Calculated properties

| Formula | Symmetry | Theory | Result |
|---|---|---|---|
| Mn3Ba8N8 | C2/m | r2SCAN meta-GGA | n(Ba 5p) per atom summed over filled states 6.0; centroid of the occupied Ba 5p PDOS (EF = 0) -13.58 eV; n(Mn 3d) per atom summed over filled states 5.3; centroid of the occupied Mn 3d PDOS (EF = 0) -3.11 eV; n(N 2p) per atom summed over filled states 4.4; centroid of the occupied N 2p PDOS (EF = 0) -3.09 eV |
| BiZrHfP | P-3m1 | r2SCAN meta-GGA | n(Bi 6p) per atom summed over filled states 3.6; centroid of the occupied Bi 6p PDOS (EF = 0) -2.79 eV; n(P 3p) per atom summed over filled states 3.7; centroid of the occupied P 3p PDOS (EF = 0) -4.27 eV |
| Zn3Mn3As4O16 | P21/c | r²SCAN+U | n(Zn 3d) per atom summed over filled states 9.9; VBM-referenced center of mass of the occupied Zn 3d partial DOS -5.13 eV; n(Mn 3d) per atom summed over filled states 5.2; VBM-referenced center of mass of the occupied Mn 3d partial DOS -2.51 eV; n(As 4s) per atom summed over filled states 0.5; VBM-referenced center of mass of the occupied As 4s partial DOS -9.77 eV |
| Ga6Mn | P21/m | r2SCAN meta-GGA | n(Mn 3d) per atom summed over filled states 5.8; centroid of the occupied Mn 3d PDOS (EF = 0) -2.58 eV; n(Ga 4s) per atom summed over filled states 1.1; centroid of the occupied Ga 4s PDOS (EF = 0) -6.05 eV; n(Ga 4p) per atom summed over filled states 2.0; centroid of the occupied Ga 4p PDOS (EF = 0) -3.75 eV |
| Hf3Rh2C2 | I4/mmm | r2SCAN meta-GGA | n(Hf 5d) per atom summed over filled states 2.8; centroid of the occupied Hf 5d PDOS (EF = 0) -3.28 eV; n(Rh 4d) per atom summed over filled states 8.2; centroid of the occupied Rh 4d PDOS (EF = 0) -3.04 eV; n(C 2p) per atom summed over filled states 3.3; centroid of the occupied C 2p PDOS (EF = 0) -3.31 eV |
| PdFeLa2Si4 | Amm2 | r2SCAN meta-GGA | n(Pd 4d) per atom summed over filled states 9.2; centroid of the occupied Pd 4d PDOS (EF = 0) -3.96 eV; n(Si 3p) per atom summed over filled states 2.9; centroid of the occupied Si 3p PDOS (EF = 0) -3.41 eV |
| VMnRb2S4 | Fddd | r²SCAN+rVV10 | n(S 3p) per atom summed over filled states 4.9; VBM-referenced center of mass of the occupied S 3p partial DOS -3.16 eV |
| GaOF | Pmmn | r²SCAN+rVV10 | n(F 2p) per atom summed over filled states 5.5; VBM-referenced center of mass of the occupied F 2p partial DOS -3.62 eV |
| Co6Cu2Sr7BaO24 | Amm2 | r²SCAN+U | n(Ba 5p) per atom summed over filled states 5.9; centroid of the occupied Ba 5p PDOS (EF = 0) -9.95 eV; n(Cu 3d) per atom summed over filled states 9.0; centroid of the occupied Cu 3d PDOS (EF = 0) -3.16 eV; n(Co 3d) per atom summed over filled states 6.8; centroid of the occupied Co 3d PDOS (EF = 0) -4.90 eV |
| Ga6Cr4Se15 | Cm | r2SCAN meta-GGA | n(Ga 4s) per atom summed over filled states 1.0; VBM-referenced center of mass of the occupied Ga 4s partial DOS -7.70 eV; n(Ga 4p) per atom summed over filled states 1.7; n(Cr 3d) per atom summed over filled states 4.7; VBM-referenced center of mass of the occupied Cr 3d partial DOS -2.28 eV; n(Se 4p) per atom summed over filled states 4.5 |
| Bi2Ba6SbAt3 | C2/m | r²SCAN+rVV10 | n(Sb 5s) per atom summed over filled states 1.8; VBM-referenced center of mass of the occupied Sb 5s partial DOS -7.35 eV; n(Sb 5p) per atom summed over filled states 5.0; VBM-referenced center of mass of the occupied Sb 5p partial DOS -0.52 eV; n(At 6p) per atom summed over filled states 5.7; VBM-referenced center of mass of the occupied At 6p partial DOS -3.44 eV |
| C15H17ClN2O | P-1 | r²SCAN+rVV10 | n(C 2p) per atom summed over filled states 2.8; VBM-referenced center of mass of the occupied C 2p partial DOS -5.59 eV; n(H 1s) per atom summed over filled states 0.6; VBM-referenced center of mass of the occupied H 1s partial DOS -6.40 eV; n(O 2p) per atom summed over filled states 5.0; VBM-referenced center of mass of the occupied O 2p partial DOS -4.67 eV |
| BiRbCs2Cl6 | P21/c | r²SCAN+rVV10 | n(Cs 5p) per atom summed over filled states 6.0; VBM-referenced center of mass of the occupied Cs 5p partial DOS -6.37 eV; n(Rb 4p) per atom summed over filled states 6.0; VBM-referenced center of mass of the occupied Rb 4p partial DOS -8.82 eV; n(Bi 6s) per atom summed over filled states 2.0; VBM-referenced center of mass of the occupied Bi 6s partial DOS -8.58 eV |
| C14H12FNO2 | Pc | r²SCAN+rVV10 | n(C 2p) per atom summed over filled states 2.7; VBM-referenced center of mass of the occupied C 2p partial DOS -5.27 eV; n(H 1s) per atom summed over filled states 0.7; VBM-referenced center of mass of the occupied H 1s partial DOS -6.14 eV; n(O 2p) per atom summed over filled states 4.4; VBM-referenced center of mass of the occupied O 2p partial DOS -4.89 eV |
| Zn2Cu2Ca3As4 | P-3m1 | r2SCAN meta-GGA | n(Cu 3d) per atom summed over filled states 9.8; VBM-referenced center of mass of the occupied Cu 3d partial DOS -3.54 eV; n(Zn 3d) per atom summed over filled states 10; VBM-referenced center of mass of the occupied Zn 3d partial DOS -8.18 eV; n(As 4s) per atom summed over filled states 1.8; VBM-referenced center of mass of the occupied As 4s partial DOS -11.77 eV |
| C2H12N2O7P2 | P-1 | r²SCAN+rVV10 | n(O 2p) per atom summed over filled states 5.0; VBM-referenced center of mass of the occupied O 2p partial DOS -2.50 eV; n(N 2p) per atom summed over filled states 4.0; VBM-referenced center of mass of the occupied N 2p partial DOS -6.32 eV |
| AuAgBa4 | C2/c | r²SCAN+rVV10 | n(Ba 5p) per atom summed over filled states 6.0; centroid of the occupied Ba 5p PDOS (EF = 0) -14.60 eV; n(Ag 4d) per atom summed over filled states 9.9; centroid of the occupied Ag 4d PDOS (EF = 0) -5.25 eV; n(Au 5d) per atom summed over filled states 9.8; centroid of the occupied Au 5d PDOS (EF = 0) -4.93 eV |
| HfSbAs | P4/nmm | r2SCAN meta-GGA | n(Hf 5d) per atom summed over filled states 3.2; centroid of the occupied Hf 5d PDOS (EF = 0) -2.92 eV; n(Sb 5s) per atom summed over filled states 1.6; centroid of the occupied Sb 5s PDOS (EF = 0) -9.44 eV; n(Sb 5p) per atom summed over filled states 3.5; centroid of the occupied Sb 5p PDOS (EF = 0) -2.91 eV |
| ScMn3Ba4O12 | R-3m | r²SCAN+U | n(Ba 5p) per atom summed over filled states 5.9; centroid of the occupied Ba 5p PDOS (EF = 0) -10.38 eV; n(Mn 3d) per atom summed over filled states 4.8; centroid of the occupied Mn 3d PDOS (EF = 0) -3.59 eV; n(Sc 3d) per atom summed over filled states 1.3; centroid of the occupied Sc 3d PDOS (EF = 0) -2.61 eV |
| Mn3FeGe2 | Ibam | r2SCAN meta-GGA | n(Ge 4p) per atom summed over filled states 3.4; centroid of the occupied Ge 4p PDOS (EF = 0) -3.81 eV |
| GaMg4Ba2Ge3 | P-4m2 | r2SCAN meta-GGA | n(Ba 5p) per atom summed over filled states 6.0; centroid of the occupied Ba 5p PDOS (EF = 0) -13.45 eV; n(Ga 4s) per atom summed over filled states 1.6; centroid of the occupied Ga 4s PDOS (EF = 0) -5.57 eV; n(Ga 4p) per atom summed over filled states 2.8; centroid of the occupied Ga 4p PDOS (EF = 0) -1.70 eV |
| Zr6C2N | P42/mnm | r2SCAN meta-GGA | n(Zr 4d) per atom summed over filled states 2.9; centroid of the occupied Zr 4d PDOS (EF = 0) -1.92 eV; n(C 2p) per atom summed over filled states 3.3; centroid of the occupied C 2p PDOS (EF = 0) -3.00 eV; n(N 2p) per atom summed over filled states 4.1; centroid of the occupied N 2p PDOS (EF = 0) -4.60 eV |
| CrMnTlO6 | C2 | r²SCAN+U | n(Cr 3d) per atom summed over filled states 3.9; VBM-referenced center of mass of the occupied Cr 3d partial DOS -3.86 eV; n(O 2p) per atom summed over filled states 4.8; VBM-referenced center of mass of the occupied O 2p partial DOS -3.19 eV |
| Pt2Pd4Nb | P1 | r2SCAN meta-GGA | n(Nb 4d) per atom summed over filled states 3.9; centroid of the occupied Nb 4d PDOS (EF = 0) -3.53 eV; n(Pd 4d) per atom summed over filled states 9.2; centroid of the occupied Pd 4d PDOS (EF = 0) -3.07 eV; n(Pt 5d) per atom summed over filled states 9.0; centroid of the occupied Pt 5d PDOS (EF = 0) -3.34 eV |